WO3 [P63cm] by PBE0 => calculated band gap 4.23 eV [experiment: WO3 (P21/c): band gap = 2.7 eV]
Ho3Cu3AlSi2 [Cmc21] by DFT (r2SCAN) (remark: 4f levels left out) => calculated band gap 0.00 eV
HgSn15S16 [Cmc21, orthorhombic] by r²SCAN+rVV10 => calculated band gap 1.01 eV
TlBi2B5O12 [Pnma] by HSE06+D3 => calculated band gap 3.48 eV